First-principles data

gallium zinc oxide (amorphous, 5 Ga per 1 Zn), O atom (bonded to 2 Ga and 1 Zn; 3.78 Å from the defect) at an O vacancy (charge 0; the missing O was bonded to 2 Ga and 1 Zn; nearest metals Ga at 1.3 Å, Zn at 1.8 Å, Ga at 2.4 Å, Ga at 2.9 Å and Zn at 3.5 Å) by LAK on r2SCAN geometries (remark: such values missed their lab check; a learned potential made the glass) => ¹⁷O quadrupolar coupling constant C_Q 4.81 MHz
anatase TiO2(101), bare, reaction AlCl3 → AlCl2* + Cl* (dissociative adsorption), A_cell = 1.16 nm² by r2SCAN+rVV10 (remark: charges from the smooth valence density) => total Bader charge of the incoming gas-phase atoms with the products adsorbed 0.38 e